Simulation summary

YAu5 (F-43m); TM; density of states within about 0.4 eV of the Fermi level: 0.488 states/eV per atom
B11 AgTi, substitutional Co impurity at the Ag site, sublattice concentration 1/16; DFT-PBEsol; density of states within about 0.4 eV of the Fermi level: 0.611 states/eV per atom
trigonal C5NbSi3Ta (P3m1); DFT-r2SCAN; density of states within about 0.4 eV of the Fermi level: 0.307 states/eV per atom
trigonal As2Cu2LaSr (P-3m1), substitutional Sc impurity at the Sr site, sublattice concentration 1/4; BLYP; density of states within about 0.4 eV of the Fermi level: 0.460 states/eV per atom
monoclinic As2La4SbTe (P2/m); MVS; density of states within about 0.4 eV of the Fermi level: 0.299 states/eV per atom
monoclinic GeSi5Sn6 (Pm), substitutional Ga impurity at the Si site (site 3 of 5), sublattice concentration 1/10; DFT-HSE06; density of states within about 0.4 eV of the Fermi level: 0.145 states/eV per atom
RuPdGa2 (Fm-3m), Au substituting for Ru, 1 in 8; DFT-PBEsol; density of states within about 0.4 eV of the Fermi level: 0.489 states/eV per atom
hexagonal Ba2CuPtSb2 (P-6m2), substitutional Sn impurity at the Sb site (next to 3 Pt), sublattice concentration 1/8; MS-PBEl; density of states within about 0.4 eV of the Fermi level: 0.393 states/eV per atom
hexagonal Ga2Pt3Sr (P6/mmm), neutral Ga antisite on the Pt site, periodic cell with 36 atoms; DFT-PBEsol; density of states within about 0.4 eV of the Fermi level: 0.333 states/eV per atom
tetragonal Cu4PdSb3Sr2 (P-4m2); SOGGA; density of states within about 0.4 eV of the Fermi level: 0.306 states/eV per atom
tetragonal Hf5Te4 (I4/m), substitutional La impurity at the Hf site (13-fold site), x_La = 20%; AM05; density of states within about 0.4 eV of the Fermi level: 0.795 states/eV per atom
tetragonal AgPt2Sc (I4/mmm); DFT-PBEsol; density of states within about 0.4 eV of the Fermi level: 0.359 states/eV per atom
Al2AsSb (C2/m), Se substituting for Sb, 1 in 18; DFT-r2SCAN; density of states within about 0.4 eV of the Fermi level: 0.320 states/eV per atom
tetragonal NbTa4W11 (P-4m2), substitutional Hf impurity at the W site (site 2 of 7), x_Hf = 9.09%; optPBE-vdW; density of states within about 0.4 eV of the Fermi level: 0.639 states/eV per atom
trigonal CGa2NSc4 (P-3m1), neutral H at an interstitial site, periodic cell with 32 atoms; DFT-HSE06; density of states within about 0.4 eV of the Fermi level: 0.261 states/eV per atom
orthorhombic CuSn8Y4 (Pmm2), substitutional La impurity at the Y site (site 2 of 4), sublattice concentration 1/8; DFT-r2SCAN; density of states within about 0.4 eV of the Fermi level: 0.356 states/eV per atom
L12 Ir3Ti, substitutional Mn impurity at the Ti site, sublattice concentration 1/8; DFT-PBEsol; density of states within about 0.4 eV of the Fermi level: 0.722 states/eV per atom; spin polarisation near the Fermi level: 9.16 %; net spin moment of the cell: 0.874 μB; largest spin moment on one atom: 1.859 μB
tetragonal Al3Sc4Ti (P4/mmm); MS-B86bl; density of states within about 0.4 eV of the Fermi level: 0.564 states/eV per atom; spin polarisation near the Fermi level: 4.42 %; largest spin moment on one atom: 1.612 μB
MoAl12 (Im-3), Ni substituting for Al, 4.17% Ni; DFT-r2SCAN; density of states within about 0.4 eV of the Fermi level: 0.437 states/eV per atom
hexagonal ordered CaZnSi0.5Ge0.5 (P-6m2), neutral vacant Ca site, periodic cell with 24 atoms; DFT-HSE06; density of states within about 0.4 eV of the Fermi level: 0.339 states/eV per atom
triclinic Hf3Se5Sn2Te5 (P1); r2SCAN+D3(BJ)-ATM; density of states within about 0.4 eV of the Fermi level: 0.165 states/eV per atom
Ba8La (I4/mmm), neutral Ba vacancy (next to 11 Ba and 1 La), 27-atom cell; DFT-PBEsol; density of states within about 0.4 eV of the Fermi level: 1.815 states/eV per atom
Sr2Rh4Sn3Sb (P-4m2), neutral Sn vacancy (4-fold site), 30-atom cell; DFT-r2SCAN; density of states within about 0.4 eV of the Fermi level: 0.559 states/eV per atom
AlCTi2 MAX phase; DFT (LDA); density of states within about 0.4 eV of the Fermi level: 0.403 states/eV per atom
ScZrTi2P2 (I4mm), neutral P vacancy (next to 4 Sc, 4 Ti and 1 Zr), 30-atom cell; DFT (LDA); density of states within about 0.4 eV of the Fermi level: 0.791 states/eV per atom
Cu, substitutional Co dopant, x_Co = 12.5%; DFT-r2SCAN (remark: doubtful: the k-mesh, or the interpolation on it, may be too coarse); density of states within about 0.4 eV of the Fermi level: 0.352 states/eV per atom
tetragonal RuTi2 (P4/mmm); DFT-PBEsol; density of states within about 0.4 eV of the Fermi level: 0.826 states/eV per atom
trigonal AsBi2Ti6 (P31m), neutral As antisite on the Bi site, periodic cell with 27 atoms; v2-sregTM; density of states within about 0.4 eV of the Fermi level: 0.938 states/eV per atom
hexagonal Hf5MoN6 (P-62m); rev-vdW-DF2; density of states within about 0.4 eV of the Fermi level: 0.334 states/eV per atom
monoclinic Ta2Te3 (P21/m); optB88-vdW; density of states within about 0.4 eV of the Fermi level: 0.391 states/eV per atom
tetragonal PdSe (P42/m), substitutional Hf impurity at the Pd site (site 1 of 3), sublattice concentration 1/16; DFT-r2SCAN; density of states within about 0.4 eV of the Fermi level: 0.224 states/eV per atom
face-centered cubic Zr, neutral vacancy, periodic cell with 27 atoms; DFT-r2SCAN; density of states within about 0.4 eV of the Fermi level: 1.359 states/eV per atom